First-principles data

With DFT-PBE, we obtain for neutral Fe on the Sb site (Fe<sub>Sb</sub>) in LaFe<sub>4</sub>Sb<sub>12</sub> in Im-3 (supercell size: 34 atoms, reference: pure elements) a formation energy of 2.43 eV.
With DFT-PBEsol, we obtain for a neutral Si vacancy (next to 3 C) in GeSi3C3Sn in P3m1 (32-atom cell, from the pure elements) (remark: doubtful) a formation energy of -1.13 eV.
With PET-MAD-S 1.6 (machine-learned potential), we obtain for a neutral N vacancy (V<sub>N</sub>) (site 1 of 3) in Hf<sub>2</sub>Zr<sub>2</sub>CN<sub>3</sub> in Imm2 (supercell size: 32 atoms, reference: pure elements) a formation energy of 3.48 eV.
With WC, we obtain for neutral Li at an interstitial site (Li<sub>i</sub>) in GeSSe in C2 (supercell size: 36 atoms, reference: pure elements) (remark: doubtful: it includes the strain energy of another functional's geometry) a formation energy of -1.23 eV.